Computed values

*CH2NC(CH3)NC + *O → *CHNC(CH3)NC + *OH on Ru(0001) | rev-vdW-DF2 (remark: this method missed its lab check) | ETS − EIS, with the reactants adsorbed separately as the initial state 1.30 eV
elementary step *MoO2F2 + *SiH3 → *MoO2F + *SiH3F on the Mo(110) surface | rev-vdW-DF2 (remark: this method missed its lab check; only an estimate, as no saddle converged) | ETS − EIS, with the reactants adsorbed separately as the initial state 0.54 eV